Simulation summary

amorphous Ge10Te90 oxide by r2SCAN meta-GGA (remark: a learned potential made the glass) -> static dielectric constant 21.4
amorphous Si-doped In<sub>2</sub>O<sub>3</sub> (22 cation % Si) by r2SCAN meta-GGA (remark: a learned potential made the glass) -> static dielectric constant 14.1